## Be1 O4 Rh2(210) surface in No. 62
r²SCAN+U results
surface energy per unit area: 2.2 J m-2

## Ba2 In1 Se5 Y1 in No. 36
r²SCAN results
magnetic moment per atom: 0.0 Bohr magnetons per atom

## Ag1 Al3 As2 Se2 in No. 115
a model fitted to full electron-phonon transport (PBEsol, on bands fitted to HSE06's) results
maximum n-type power factor (direction-averaged, from a model fitted to full matrix elements): 7.5 μW/(cm K²)

## Ge1 Y2 in No. 62
r²SCAN+rVV10 results
maximum on-site magnetic moment: 0.40 Bohr magnetons
magnetisation μ_0M: 0.28 T
abs(P(E_F)): 3 %
energy by which FM order is favored over the best competing order: 19 meV per magnetic atom

## Sb1 Sn5 Te4 in No. 139
GGA-PBEsol results
lowest principal resistivity ρ_min at room temperature (phonon scattering only): 53.40 μΩ cm
ρ_max/ρ_min over crystal directions: 1.49
phonon contribution to the electrical resistivity at 77 K (Ziman formula): 12.98 μΩ cm
temperature coefficient of the phonon-limited resistivity at room temperature: 0.342 % per K
electron momentum relaxation time at room temperature (Drude model): 9.1 fs
plasma frequency (PBEsol): 2.99 eV

## Ba6 Li2 Zn1 in No. 69
DFT-LDA results
bulk modulus B: 13 GPa

## Sr2Pb3O8 in C2/m, (31-1) surface
r²SCAN results
ionization potential: 6.3 eV

## Fe5 Mn1 in No. 65
r²SCAN results
bulk modulus B: 150 GPa

## As1 Cd1 Ge1 P1 Pb1 in No. 1
HSE results
V/N: 25 A^3/atom

## Cu2 S2 Se2 Si1 Zn1 in No. 31
r²SCAN results
magnetic moment per atom: 0.0 Bohr magnetons per atom

## Ba2 O5 Sc2 in No. 55
G0W0@r²SCAN, before the exciton results
one-shot GW bandgap before subtracting the exciton binding energy: 4.59 eV

## CrB-type PrNi
r²SCAN, for the best-conducting or the mean polarisation results
remark: above a zero of ε1 at 5.95 eV that is too damped to count
ħω_p of the lowest plasmon (most conductive polarisation or polarisation average): 11.92 eV